First-principles data

r²SCAN+rVV10//rev-vdW-DF2 gives BH adsorbed on Ir(111) (1.03 nm² cell) a mean energy of formation per adsorbate from BH$_{3}$(g) and H$_{2}$(g) at 1.0 per nm² of -2.37 eV, a mean energy of formation per adsorbate from BH$_{3}$(g) and H$_{2}$(g) at 3.9 per nm² of -2.34 eV, a mean energy of formation per adsorbate from BH$_{3}$(g) and H$_{2}$(g) at 7.8 per nm² of -2.32 eV, a mean energy of formation per adsorbate from BH$_{3}$(g) and H$_{2}$(g) at 9.7 per nm² of -2.30 eV, a mean energy of formation per adsorbate from BH$_{3}$(g) and H$_{2}$(g) at 11.6 per nm² of -2.26 eV and a mean energy of formation per adsorbate from BH$_{3}$(g) and H$_{2}$(g) at 13.6 per nm² of -2.24 eV.